DFT results

Crystal & Symmetry & Theory & Result \\
\hline
CuInBi & F-43m & r2SCAN & mean energy of the filled bismuth 6s states measured from the Fermi level -11.07 eV; Bi 6p electron count per atom (filled states) 3.3; mean energy of the filled bismuth 6p states measured from the Fermi level -3.42 eV \\
CCo2PSc & Cmcm & r2SCAN & mean energy of the filled phosphorus 3p states measured from the Fermi level -5.55 eV \\